## a-Ge49Sb9Te21S21
r²SCAN with HSE06's shift results
remark: a learned potential made the glass
index of refraction at 1550 nm: 4.252

## a-Ge18Sb42Te17S23
r²SCAN with HSE06's shift results
remark: a learned potential made the glass
index of refraction at 1550 nm: 4.629